We ran r²SCAN on MgBeSi₂C₃ (10-10) [#194] and found that its work function is 3.9 eV. We ran r²SCAN+rVV10 on AuSn₂ (01-12) [#164] and found that its work function is 4.4 eV.